Computed values

compound; system; functional; Hirshfeld charge on the In atom [e]; Hirshfeld charge on each lone H on the central In [e]; Hirshfeld charge on the trimethylsiloxo ligand [e]; Hirshfeld spin population on the In atom; Hirshfeld spin population on each lone H on the central In; Hirshfeld spin population on the trimethylsiloxo ligand
gaseous InH2(OSiMe3)⁻; doublet, anion of: dihydrido(trimethylsiloxo)indium; ωB97X-D3(BJ); 0.03; -0.22; -0.60; 0.77; 0.08; 0.07